crystal, space group, system, method, remark, result
γ-SnF2, P41212, "In substituting for Sn, 1 in 8", LDA, doubtful: it includes the strain energy of another functional's geometry, substitutional energy 0.9 eV
Ni2GeSi, P21, "(100) surface, 4.5 Å film", r2SCAN, -, surface energy 0.7 J/m2
PtPdNi2Si3Ge, "Pm, monoclinic", -, SCAN, doubtful: it includes the strain energy of another functional's geometry, alloy formation enthalpy from the Pm parent compounds PtPdNi2Si4 and PtPdNi2Ge4 -0.403 meV per atom
MgZnO2, "P4/mmm, tetragonal", "(1 1 0)-oriented surface, 4.3 Å thick layer", PBE, -, electron affinity χ 3.5 eV
TaTi2NbO8, Pmmm, -, LAK, doubtful: it includes the strain energy of another functional's geometry, alloy formation enthalpy from the Pmmm parent compounds TaNb3O8 and TaTi3O8 -18.48 meV per atom
MgZnAl4O8, "F-43m, cubic", -, revPBE+D3, -, CBM effective mass 0.36 m_e
β-Ge3N4, -, "neutral missing N atom (V_N) (site 2 of 2), cell size N_atoms = 28", PBE+D3(BJ), doubtful, total magnetic moment per cell 0.384 Bohr magnetons; highest spin moment of any atom 0.062 Bohr magnetons
HfSn2S6, "C2/m, monoclinic", "two-dimensional structure, number of layers: 1", PET-OMAD-S+D3(BJ) (machine-learned potential), -, cleaving energy 0.5 J/m2
RuCu2Al6, "P-3m1, trigonal", "neutral Al antisite on the Ru site (Al_Ru), 36-atom supercell, elemental reference states", SCAN, doubtful: it includes the strain energy of another functional's geometry, formation energy 1.5 eV
HfGeTe4, "Cmc2_1, orthorhombic", -, PET-MAD-S 1.6 (machine-learned potential), -, formation enthalpy -0.5 eV per atom
hexagonal-diamond Ge, P63/mmc, "(0001) surface, 13.4 Å film, hydrogen-capped", PBEsol, -, vacuum work function 4.2 eV
Th3ScAs4, "Pm-3m, cubic", -, SCAN, -, theoretical energy gap 0.0 eV
AuCuSn2, "P-3m1, trigonal", "(11-20)-oriented surface, 6.5 Å thick layer", PBE, -, average DOS within approximately ±0.2 eV of the Fermi level 0.636 states/eV per atom
Si4GeC3, "P-43m, cubic", "substitutional Ga impurity at the Si site (Ga_Si), 12.5% Ga doping", PBE, -, unit-cell parameter a 4.709 Å; relative variation of the volume per atom 1.513 %
GaAlSb2, "R3m, rhombohedral", "substitutional Ti impurity at the Al site (Ti_Al), on 1 of 7 sublattice sites", PBEsol, -, unit-cell parameter a 4.346 Å; lattice parameter c 21.30 Å; average nearest-neighbor distance at the 4-coordinate dopant site 2.687 Å; relative variation of the volume per atom 0.598 %
WMoTe4, Pmma, "sheet, 2 layers", LDA, -, electron affinity χ 4.1 eV
SnGe3O8, C2, -, r2SCAN+D3(BJ), doubtful: it includes the strain energy of another functional's geometry, formation enthalpy -1.7 eV per atom
ScNbC2, R-3m, "(11-20) surface, 6.4 Å film", PET-OMat-S (machine-learned potential), -, surface energy 2.6 J/m2
BaSrIn2O5, "Cc, monoclinic", -, HSE06, -, theoretical maximum gap around the Fermi energy 2.217 eV; theoretical energy gap between occupied and unoccupied states 2.217 eV
YSc2InN4, I4/mmm, "Pb substituting for Sc, 1 in 8", r2SCAN, -, substitutional energy 6.6 eV
ilmenite-type ZnGeO3, "R-3, rhombohedral", "neutral native Ge interstitial (Ge_i), 40-atom supercell, elemental reference states", PBE, -, formation energy 5.5 eV
P2SeS2, "Cm, monoclinic", -, PBE+D3(BJ), -, average volume per atom 19 Å³ per atom
OsFe3B4, "Pm, monoclinic", -, PBE, -, average volume per atom 9 Å³ per atom
monoclinic HfO2, -, "substitutional Zr impurity at the Hf site (Zr_Hf), on 1 of 8 sublattice sites", r2SCAN+rVV10, doubtful: it includes the strain energy of another functional's geometry, substitutional energy 0.2 eV